First-principles data

compound, space group, system, method, remark, a_iso(²⁷Al) [MHz], axial part b of the aluminum-27 hyperfine interaction (A∥ = A_iso + 2b) [MHz]
AlN, -, "boron on the aluminum site neighboring calcium on the aluminum site, charge +1, spin 1, about C1 symmetry, nucleus: Al with 4 N at 1.86 to 1.91 Å, 4.52 Å from the atom with the most spin", r²SCAN on HSE06 geometries, the isotropic part lacks core polarization, -13.3, 0.35
theta-Al2O3, C2/m, "Hf on Al's site next to Si on Al's site, charge -1, spin 1/2, on the Al site with 4 O at a mean 1.77 Å and the Al site with 6 O at a mean 1.93 Å, about Cs symmetry, nucleus: Al with 4 O at 1.76 to 1.81 Å, 2.98 Å from the atom with the most spin, mean of 2 alike", HSE06 hybrid DFT, the isotropic part lacks core polarization, 65.3, 11.3
ZrHfO4, "Pc, #7", "aluminum on the zirconium site neighboring tungsten on the hafnium site, polar orthorhombic phase, Hf and Zr in alternate (001) planes, charge -1, spin 1, about C1 symmetry, nucleus: Al with 6 O at 1.89 to 2.08 Å, part of the defect, 3.19 Å from the atom with the most spin", r²SCAN on HSE06 geometries, the isotropic part lacks core polarization, 11.3, 0.73